Calculated properties

## CoSb2O3Br2 [P-1], sheet, 2 layers
vdW-DF2 results
remark: not the ground state
EA: 4.92 eV

## hexagonal magnesium monoxide [P63mc], (11-20) facet, 6.5 Å film
SCAN results
EA: 2.34 eV
experimental value: MgO (Fm-3m): electron affinity 1 eV

## orthorhombic ordered AlP0.2As0.2Sb0.6 [Imm2], (010) facet, 8.4 Å film
DFT (LDA) results
EA: 4.41 eV

## orthorhombic In2AlSb3 [Imm2], (010) facet, 6.8 Å film
hybrid DFT (HSE06) results
EA: 4.29 eV

## orthorhombic nickel(II) metavanadate [Amm2], (010) facet, 5.3 Å film
DFT (r2SCAN) results
EA: 6.06 eV

## orthorhombic MgPb2SSe2 [Imm2], (010) facet, 8.8 Å film
rSCAN results
EA: 3.43 eV

## monoclinic YAgSnTe3 [P21/m], (100) facet, 8.5 Å film
DFT-PBEsol results
EA: 3.83 eV

## InAl3P3As [Cm], (010) surface, 6.0 Å film
DFT (LDA) results
EA: 5.10 eV